Computed values

Within PBE, TiWNi2Si4 (P2/m) is found to have a density of electronic states g(E) within roughly 0.2 eV on either side of the Fermi level of 0.463 states/eV per atom.